First-principles data

| formula | case | method | remark | highest harmonic vibrational frequency of the defect atoms (host fixed) [cm^-1] | Bader charge on that O atom [e] |
|---|---|---|---|---|---|
| interstitial O in amorphous InGaZnO4 of low density (5.24 g/cm³) | charge -2, as an oxide ion, with O bonded to Ga at 1.83 Å, Ga at 1.93 Å, Ga at 2.00 Å, In at 2.33 Å | r2SCAN | a learned potential made the glass | 669 | -1.33 |